DD-PBE0 on HSE06 geometries run on C (space group Fd-3m, cubic), Mg_C–O_C, charge 0, spin 1, about Cs symmetry, nucleus: C with 4 C at 1.53 to 1.55 Å, 2.32 Å from the atom with the most spin, mean of 2 alike (remark: the ground state is unsure) finished: isotropic HFCC for ¹³C = 21.2 MHz, axial component b of the carbon-13 hyperfine tensor (A∥ = a + 2b) = 2.62 MHz, Voronoi atomic spin population ρ = 0.043 electrons